| formula | space group | system | theory | frequency below which phonons contribute 50% of κL in 100 nm grains [cm^-1] | frequency below which phonons contribute 90% of κL in 100 nm grains [cm^-1] |
|---|---|---|---|---|---|
| IrAsS4 | C2/m, No. 12 | T/K = 600 | r2SCAN+rVV10 | 86 | 186 |
| In2HfO5 | Pnma, No. 62 | T/K = 300 | DFT (r2SCAN) | 70 | 405 |
| defect chalcopyrite cobalt thiogallate | - | T/K = 600 | DFT (r2SCAN) | 65 | 117 |
| Li5AlO4 | Pmmn | at 600 K | DFT (r2SCAN) | 125 | 339 |
| BaFe2Se3 | Pm | at 300 K | r2SCAN+rVV10 | 56 | 200 |
| praseodymium oxide bromide (PrOBr) | P4/nmm, No. 129 | T/K = 600 | r2SCAN+rVV10 | 81 | 398 |
| Ba6Zn6ZrS14 | I4/mcm, No. 140 | T/K = 300 | r2SCAN+rVV10 | 42 | 250 |
| InIrSe3 | C2/m | at 600 K | DFT (r2SCAN) | 44 | 101 |
| NaOsO3 | Pnma, No. 62 | T/K = 600 | DFT (r2SCAN) | 94 | 303 |
| LiGe2N3 | Cmc21, No. 36 | T/K = 300 | DFT (r2SCAN) | 133 | 273 |
| Ni5(SeO3)4Br2 | P-1, No. 2 | T/K = 300 | r2SCAN+U | 49 | 205 |
| LiCo2O4 | P2/m, No. 10 | T/K = 300 | r2SCAN+U | 191 | 381 |
| divanadium trioxide (V2O3) | P-1, No. 2 | T/K = 600 | r2SCAN+U | 125 | 336 |
| CaGeF6 | R-3, No. 148 | T/K = 300 | DFT (r2SCAN) | 50 | 351 |
| ScPSe4 | C2/m, No. 12 | T/K = 300 | r2SCAN+rVV10 | 43 | 135 |
| LiLuW2O8 | P2/c | at 300 K | DFT (r2SCAN) | 64 | 351 |
| CdAlIO6 | P-31c | at 600 K | DFT (r2SCAN) | 85 | 342 |
| orthorhombic Dy2TiO5 | - | T/K = 600 | DFT (r2SCAN) | 65 | 325 |
| Cu2BeGeS4 | I-42m, No. 121 | T/K = 600 | DFT (r2SCAN) | 62 | 135 |
| Ba2YbBiO6 | R-3, No. 148 | T/K = 300 | DFT (r2SCAN) | 101 | 251 |
| AgCO3 | C2/c, No. 15 | T/K = 300 | DFT (r2SCAN) | 65 | 177 |
| K3Tb(PO4)2 | P21/m, No. 11 | T/K = 600 | DFT (r2SCAN) | 54 | 262 |
| Li3AlN2 | Ia-3 | at 600 K | DFT (r2SCAN) | 144 | 369 |
| ordered Hf0.5Zr0.5O2 | I41md, No. 109 | T/K = 600 | DFT (r2SCAN) | 105 | 291 |
| AgCr(PO4)2 | P-1 | at 600 K | r2SCAN+U | 87 | 309 |
| Ba2CaCu2ZnO6 | P4/mmm, No. 123 | T/K = 300 | DFT (r2SCAN) | 100 | 322 |
| Gd3AuO6 | P-1, No. 2 | T/K = 300 | DFT (r2SCAN) | 77 | 276 |
| Mg4MnTe4S | I-4, No. 82 | T/K = 300 | r2SCAN+rVV10 | 37 | 71 |
| Sr4Mn3O10 | Cmce, No. 64 | T/K = 600 | r2SCAN+U | 93 | 557 |
| Ho2O2(CN2) | P-3m1 | at 600 K | DFT (r2SCAN) | 88 | 186 |
| indium sesquitelluride (In2Te3) | Imm2, No. 44 | T/K = 300 | r2SCAN+rVV10 | 35 | 62 |
| Cu6TaVS8 | P-4m2 | at 300 K | DFT (r2SCAN) | 49 | 76 |